Computed values

[PET-OMat-S (machine-learned potential)] SnIn2ZnO6 (space group R3, no. 146), Sn_{i}^×, 40-site supercell, all Δμ = 0 relative to the elemental phases: defect formation energy = 5.22 eV
[DFT (PBEsol)] Ga2ZnY (space group P4/mmm, no. 123), v_{Zn}^×, 32-site supercell, all Δμ = 0 relative to the elemental phases: defect formation energy = 1.15 eV
[vdW-DF-cx] HfAuAg (space group P4/nmm), neutral Ag-on-Au antisite, 24-atom cell, from the pure elements (remark: doubtful: it includes the strain energy of another functional's geometry): defect formation energy = 0.78 eV
[PET-OMat-S (machine-learned potential)] RhHg2 (space group P4/mmm), neutral Hg vacancy, 24-atom cell, Rh-rich: defect formation energy = 1.55 eV
[r2SCAN meta-GGA] BiZr (space group P4/nmm, no. 129), Bi_{i}^×, 32-atom supercell, Zr-rich conditions (remark: doubtful: it includes the strain energy of another functional's geometry): defect formation energy = 6.91 eV
[r2SCAN meta-GGA] AuPd3La2Sb4 (space group P-4m2, no. 115), v_{Sb}^× (site 1 of 3), 30-site supercell, all Δμ = 0 relative to the elemental phases (remark: doubtful: the cell's symmetry or starting geometry may have kept it from a lower structure): defect formation energy = 0.97 eV
[r2SCAN meta-GGA] Na2SO3 (space group P-3, no. 147), O_{i}^×, 36-site supercell, all Δμ = 0 relative to the elemental phases: defect formation energy = -2.56 eV
[DFT (PBEsol)] Al8Hf3Sc (space group P3m1, no. 156), v_{Hf}^× (next to 12 Al, 1 Hf and 3 Sc), 36-site supercell, all Δμ = 0 relative to the elemental phases: defect formation energy = 2.44 eV
[PET-OMat-S (machine-learned potential)] CoMo15 (space group Pm-3m, no. 221), v_{Mo}^× (site 1 of 4), 32-atom supercell, Mo-rich conditions: defect formation energy = 2.60 eV
[DFT-LDA] Pt3Rb2S4 (space group Fmmm, no. 69), v_{Pt}^× (site 2 of 2), 36-site supercell, all Δμ = 0 relative to the elemental phases (remark: doubtful: it includes the strain energy of another functional's geometry): defect formation energy = 1.81 eV
[HSE06 hybrid DFT] Cs2LiBi (space group Cmcm), neutral Li vacancy, 32-atom cell, from the pure elements (remark: doubtful: it includes the strain energy of another functional's geometry): defect formation energy = 1.60 eV
[PET-MAD-S 1.6 (machine-learned potential)] Cu3AgSr2Sb4 (space group P-4m2, no. 115), Cu_{Sb}^× (site 3 of 3), 40-site supercell, all Δμ = 0 relative to the elemental phases: defect formation energy = 1.93 eV